Computed values

* aluminum nitride, silicon–hafnium defect pair (Si_Al–Hf_Al), charge -1, spin 1/2, about Cs symmetry, nucleus: N with 3 Al at 1.86 to 1.89 Å and 1 Hf at 2.11 Å, 2.11 Å from the atom with the most spin, mean of 2 alike: PBEsol on HSE06 geometries isotropic hyperfine parameter A_iso of ¹⁴N 1.32 MHz, ¹⁴N anisotropic hyperfine constant b (A∥ = a + 2b) 1.38 MHz, ¹⁴N nuclear quadrupole coupling constant -0.85 MHz, net spin within the atom's Voronoi cell 0.042 electrons
* ordered Hf0.5Zr0.5O2 in Pc, yttrium–carbon defect pair (Y_Hf–C_O), polar orthorhombic phase, Hf and Zr in alternate (001) planes, charge -1, at a 4-fold site of O, C1 symmetry, atom: the defect's C, with 1 O, 2 Zr, 1 Hf and 1 Y as neighbours: r²SCAN Einstein frequency along the stiffest axis (all other atoms fixed) 803 cm^-1, single-atom vibrational frequency along the axis of intermediate stiffness with all other atoms frozen 586 cm^-1, lowest vibrational wavenumber from the single-atom partial Hessian (all other atoms frozen) 528 cm^-1
* atomic O adsorbed on Si-terminated CoSi2(111) precovered with 9.9 N per nm², 1.12 nm² cell: rev-vdW-DF2 (remark: the surface itself rearranges; an adsorbed state may be short-lived; may include a further rebuilding of the surface) net charge of the adsorbed species by Bader analysis -1.57 e, ΔΦ_ads 0.08 eV, harmonic ν_max of the adsorbate 684 cm^-1
* reaction Ru(EtCp)(dmpd)* → Ru(dmpd)* + (EtCp)* on Ru(10-15) precovered with 1.2 dmpd per nm², 1.69 nm² cell, dmpd: 2,4-dimethylpentadienyl: RPBE//rev-vdW-DF2 (remark: the barrier may be far too high, as the path may not begin at the reactant's lowest pose; the clean surface's value is doubtful; it binds differently on the clean surface) ΔETS relative to the clean surface (gas-phase reference for both) 3.87 eV
* unpassivated Ta(110) surface, reaction NH2* → NH* + H* (ligand's decomposition on a metal; following NH3 → NH2* + H), lateral cell area of 1.23 nm²: r2SCAN+rVV10 (remark: not checked against measurements) activation energy barrier (Ea) 0.15 eV, reverse reaction barrier 1.88 eV
* Ru in place of one Si atom 4.6 Å below the Si/Ti-terminated C54-TiSi2(131) surface, axes a < b < c: BEEF-vdW on rescaled rev-vdW-DF2 geometries (remark: the same calculation in rev-vdW-DF2 missed its lab check on pure metals) Ru_Si defect formation energy with chemical potentials from solid Ru and solid Si 1.38 eV
* alpha-cristobalite SiO2 (101) surface carrying 4.9 × 10¹⁴ single silanols/cm², band of the wag of NH2 bonded to N and Ru (mixed with the N-N stretch of NH2 bonded to N and Ru; skeletal bend at Ru bonded to two N and two O; one mode per cell) at the reacting site after the step O-Ru(EtCp)* + N2H4 → O-Ru(NHNH2)* + EtCpH (earlier: Ru(EtCp)(dmpd) binds at O-H and loses dmpd as Hdmpd; dmpd = 2,4-dimethylpentadienyl), A_cell = 1.6 nm²: PBEsol (remark: not checked against measurements; the product may have lower forms) out-of-plane IR intensity per cell 12 km/mol
* attack of HF in water that breaks the Si-Si bond of Si(OH)3-Si(SiH3)2GeH3 (a model cluster for SiGe), 3 additional explicit water molecules, 1 M etchant, associative mechanism: ωB97M-V/SMD//B3LYP-D4 (remark: this method missed its lab check; in ωB97M-V/SMD it lies below a neighboring minimum, so is no barrier from that side) free energy of the H-transfer transition state TS3 relative to the isolated reactants at 25 °C 25.5 kJ mol⁻¹
* hydrogenated amorphous silicon carbide (SiC:H) with 42% H (modelled as Si40C44H60), reaction Si-H + HBr → Si-Br + H2 of one molecule with one Si-H bond, at one 1.49 Å bond picked for a low product, with the attacked Si bonded to 1 H and 3 C, and the leaving H to 1 Si: rev-vdW-DF2 on r2SCAN+rVV10 geometries (remark: barely checked against measurements; the glass is a bond-switching model; probably about 0.2 eV too low, to judge by coupled cluster on molecules) relative TS energy ΔETS (w.r.t. the gas-phase reactant and guest-free glass) 0.70 eV, activation energy relative to the molecule's lowest-energy state next to the bond 0.40 eV
* Rh(SiH3)(CO)3(g) dissociating to Rh(SiH3)(CO)2(g) and CO(g): CCSD(T)//ωB97X-D3(BJ) (remark: not checked against measurements) 0 K bond dissociation energy 1.28 eV
* surface reaction Al(CH3)3(ads) → Al(CH3)2(ads) + CH3(ads) on Rh(211) at an initial CH3 coverage of 7.5 nm⁻², lateral cell area: 1.07 nm²: harmonic transition-state theory on r2SCAN+rVV10//rev-vdW-DF2 (remark: the same calculation in rev-vdW-DF2 missed its lab check on clean surfaces' barriers; the layer rearranges into a higher form than its reference, and a lower one may exist; the slab's lower magnetic state isn't used; may be too fast, as any rise to the separated fragments isn't counted) log10 of the reactive sticking coefficient at 300 °C, neglecting site blocking by the layer -9.1
* niobium trialuminide in I4/mmm, substitutional silicon on the aluminum site (Si_Al), most favorable crystallographically distinct site, rich conditions limited only by the pure elements or spontaneous vacancies, no other intermetallics or compounds included: RPBE on r2SCAN geometries (remark: not checked against measurements) heat of solution of bulk silicon at the Nb-rich limit -0.31 eV, heat of solution of bulk silicon at the Al-rich limit 0.25 eV
* first transition state in the aqueous cleavage of the B-O bond of B(OH)2-OSi(OH)3 (a cluster model of borosilicate glass) by HF2⁻, 1 further explicit water, etchant at 1 mol/L, associative path; at this point: B-F forms and H transfer: ωB97M-V/SMD//B3LYP-D4 Wiberg index of the scissile B–O bond to the leaving group 0.89, IAO charge on the central B atom 0.94 e, IAO partial charge of the leaving oxygen atom -0.89 e, WBI(B–F, forming) 0.27
* Pca2_1 ZrO2 (001) slab in vacuum (6 cation layers), polar c axis, 1×2 cell, 2 OH⁻ on the P+ face and 2 H⁺ on the P− face, 2 La_Zr + 1 V_O per 53 Å² cell, La in the outermost cation layer of the P− face: PBEsol on r2SCAN+rVV10 geometries (remark: not checked against measurements) La doping energy ΔE with uptake of La2O3 (hexagonal) and release of ZrO2 (monoclinic) -0.689 eV per La
* Sn-substituted perovskite SrHfO3 (4 Sn on Hf sites per 8 formula units), single stress-free SQS, space group P-1, pseudocubic axes a ≤ b ≤ c, single-domain response at 0 K and constant strain: LDA (remark: the same calculation in r2SCAN+rVV10 missed its lab check) smallest principal value of the zero-frequency dielectric tensor 19.0, intermediate principal static relative permittivity 20.4, ε_static (largest eigenvalue) 22.0
* amorphous mixed oxide of indium, gallium and zinc in the atomic proportions 3:1:1, O atom (of a hydroxyl; neighbours In at 2.18 Å (which has 6 O), In at 2.21 Å (6 O), In at 2.44 Å (6 O); H at 0.994 Å; 0.99 Å from the defect) at interstitial H (charge +1; as a hydroxyl; nearest metals Zn at 2.2 Å, In at 2.4 Å, In at 2.6 Å, Ga at 2.6 Å and In at 2.9 Å): r²SCAN (remark: not checked against measurements; a learned potential made the glass; without the cell's charged background, about 0.2 eV higher per unit of positive charge; with the core hole its sign may differ) initial-state O 1s core-level binding energy shift relative to the O average in the defect-free film 0.58 eV, initial-state O 1s core-level binding energy shift relative to the same atom in the defect-free structure 1.24 eV
* amorphous Ga-Zn oxide (Ga:Zn = 1:1), O atom (neighbours Ga at 1.88 Å (which has 5 O), Ga at 1.89 Å (4 O), Zn at 1.95 Å (5 O), Zn at 2.47 Å (5 O)), defect-free, quenched sample 7: HSE06 ΔSCF on r2SCAN geometries (remark: not checked against measurements; a learned potential made the glass) O 1s binding energy relative to the average for oxygen in the defect-free film -0.40 eV
* amorphous form of Ga2O3, O atom (neighbours Ga at 1.83 Å (which has 4 O), Ga at 1.94 Å (5 O), Ga at 2.09 Å (5 O); 1.63 Å from the defect) at an O vacancy (charge +2; the missing O was bonded to 3 Ga; nearest metals Ga at 1.9 Å, Ga at 1.9 Å, Ga at 2.0 Å, Ga at 3.1 Å and Ga at 3.2 Å): HSE06 on r2SCAN geometries (remark: such values missed their lab check; a learned potential made the glass) electric quadrupole coupling constant C_Q of the O-17 nucleus 4.97 MHz, EFG asymmetry parameter η 0.20
* Al1 Sc1 in Pm-3m, isolated [110] wire in vacuum, 0.78 nm in diameter,, 12-atom Al6Sc6 repeat unit: r²SCAN (remark: magnetic here, unlike the bulk, perhaps spuriously) electronic density of states at the Fermi energy, N(EF) 0.516 states/(eV atom)
* amorphous HfO2 on amorphous Al2O3, O atom (bonded to 2 Al at 1.74 to 1.76 Å with an angle of 112°; 3.4 Å from the defect's centre; 4.8 Å into the amorphous Al2O3 from the other interface) at an O vacancy (charge 0; 5.1 Å into the amorphous Al2O3 from the interface) in a stack: HSE06 (remark: one small model of the interface) q_O (IAO, ground state) -0.90 e
* amorphous indium zinc oxide with an atomic In:Zn ratio of 1:5, Zn atom (bonded to 4 O; 3.77 Å from the defect) at interstitial H (charge -1; as H on metal; nearest metals Zn at 1.6 Å, Zn at 1.6 Å, Zn at 2.6 Å, Zn at 2.7 Å and Zn at 2.9 Å): LAK on r2SCAN geometries (remark: such values missed their lab check; a learned potential made the glass; the structure isn't a minimum in HSE06; usually not the lowest form at this charge; includes a lasting rearrangement of the glass) zinc-67 quadrupolar coupling C_Q 35.2 MHz
* gaseous GeH2(py), name: dihydrido(pyridine)germanium: binary-encounter-Bethe (BEB) theory on G0W0 levels//ωB97X-D3(BJ) (remark: not checked against measurements) ionization rate constant Kiz for Maxwellian electrons at Te = 2 eV 1.3e-15 m³/s, ionization rate constant Kiz for Maxwellian electrons at Te = 3 eV 7.3e-15 m³/s, ionization rate constant Kiz for Maxwellian electrons at Te = 5 eV 3.6e-14 m³/s, ionization rate constant Kiz for Maxwellian electrons at Te = 10 eV 1.5e-13 m³/s
* isolated slab with 8 metal-atom layers built from bulk P42/nmc ZrO2 in the (112) orientation, indices based on a 3.6 × 3.6 × 5.2 Å unit cell, bare surfaces: r2SCAN+rVV10 (remark: not checked against measurements; it may have no barrier to the lower form; only metastable) effective coordination number (ECoN) of cation layer 2, counted from the surface (average of the two surfaces) 6.0
* (001)-oriented polar orthorhombic Hf0.5Zr0.5O2 (space group Pca2_1) between short-circuited (110)-oriented tungsten electrodes, 8 cation monolayers, chemically ordered alloy, epitaxially strained bcc W, ideal abrupt monodomain, nonpolar reference cubic fluorite, P up from the bottom to the top electrode, single interstitial H between cation planes 2 and 3 (from the bottom), one per 79 Å² of cell area, charge-neutral, planes counted from the interface P points away from (the bottom): r2SCAN+rVV10 (remark: not checked against measurements) layer-resolved density of states at EF for cation layer 1 0.12 per eV per cation, layer-resolved density of states at EF for cation layer 2 0.0078 per eV per cation, layer-resolved density of states at EF for cation layer 3 0.00041 per eV per cation, layer-resolved density of states at EF for cation layer 4 3e-05 per eV per cation, layer-resolved density of states at EF for cation layer 5 5.5e-05 per eV per cation, layer-resolved density of states at EF for cation layer 6 0.00062 per eV per cation
* monolayer of WSe2, one impact of a neutral 25 eV H atom, incident along the normal, aimed at a point 0.1 Å from the highest W atom, on a line that passes 1.84 Å from Se at the top and 1.87 Å from Se at the top, slab at 0 K, at the moment of the greatest force on the projectile: r2SCAN+rVV10 on r2SCAN geometries (remark: not checked against measurements; one trajectory, not a mean) P.E. w.r.t. the resting slab and a non-interacting projectile 24.65 eV
* amorphous Si44O66 cell representing SiOₓ at x = 1.5, reaction Si-Si + HCl → Si-Cl + H-Si of one molecule with one Si-Si bond, one bond (d = 2.42 Å) picked for its low-lying product, attacked Si with 2 O and 2 Si neighbours, leaving Si with 2 O and 2 Si neighbours at 102°, 111°, 117° to the bond: r2SCAN on r2SCAN+rVV10 geometries (remark: not checked against measurements; the glass is a bond-switching model) energy of the unreacted molecule adjacent to the bond vs. the isolated molecule and guest-free glass 0.06 eV
* perovskite BaTiO3 with 1 La for Ba and 1 Al for Ti in 8 formula units, one quasi-random cell, stress-free, space group R3m, pseudocubic axes a ≤ b ≤ c: PBEsol on r2SCAN+rVV10 geometries (remark: not checked against measurements) average barium Born charge along a 2.81 e, average Born effective charge of Ba along the b axis 2.81 e, avg. Ba Born effective charge (BEC, cc component) 2.81 e, average lanthanum Born charge along a 4.27 e, average Born effective charge of La along the b axis 4.27 e, avg. La Born effective charge (BEC, cc component) 4.27 e
* amorphous In-Ga-Zn oxide (In:Ga:Zn = 5:1:3), O atom (neighbours Zn at 1.92 Å (which has 4 O), In at 2.06 Å (5 O), In at 2.18 Å (5 O), In at 2.59 Å (4 O); 3.6 Å from the defect) at an O vacancy (charge 0; the missing O was bonded to 2 In, 1 Ga and 1 Zn; nearest metals In at 1.7 Å, In at 1.9 Å, Zn at 2.6 Å, Ga at 3.2 Å and Ga at 3.3 Å): r²SCAN (remark: such values missed their lab check; a learned potential made the glass) electric quadrupole coupling constant C_Q of the O-17 nucleus 3.04 MHz, EFG asymmetry parameter η 0.34
* hydroxylated alpha-phase Al2O3 (0001) with 15.3 × 10¹⁴ bridging OH groups per cm², surface O atom (bonded to H and 2 Al, and to Al of the adsorbate; donating 2 H bonds to O; 0.2 Å above the adsorbate-free surface's top heavy atom) beside intact adsorbed Al(iBu)3, coverage 0.73 × 10¹⁴ cm⁻²: r2SCAN on r2SCAN+rVV10 geometries atoms-in-molecules (AIM) charge on O in the ground state -1.56 e, Bader charge of O with the core hole (hole charge included) -0.97 e
* amorphous gallium zinc oxide with an atomic Ga:Zn ratio of 1:2, O atom (bonded to 1 Ga and 3 Zn at 1.85 to 2.07 Å), quenched structure 4, no defects: r2SCAN with semicore states (remark: such values missed their lab check; a learned potential made the glass) electric quadrupole coupling constant C_Q of the O-17 nucleus 2.59 MHz
* uncharged aqueous species [RuO2(C2H3O2)(OH)(H2O)], trigonal bipyramidal, triplet, ligand bound by 1 carboxyl O; ligand, in any protonation state: acetate: ωB97M-V/SMD//B3LYP-D4 with no outer waters IAO partial charge of Ru 1.78 e, IAO-based charge of coordinated acetate -0.51 e, ⟨q_IAO(O_oxo)⟩ -0.53 e, OH ligand charge (IAO) -0.41 e, net IAO charge on the coordinated water molecule 0.21 e, highest IAO charge on any H atom 0.452 e
* elementary step MoO2Br2* + Zn* ⟶ MoO2Br* + ZnBr* on Zn-precovered Mo(110) at 14.3 Zn per nm², lateral cell area: 1.12 nm²: harmonic transition-state theory on rev-vdW-DF2 (remark: this method missed its lab check on clean surfaces' barriers; may be too fast, as any rise to the separated fragments isn't counted) log10(kf/s⁻¹) at 200 °C, per site at unit coverages 13.0, log10(kf/s⁻¹) at 300 °C, per site at unit coverages 13.1, log10(kf/s⁻¹) at 400 °C, per site at unit coverages 13.1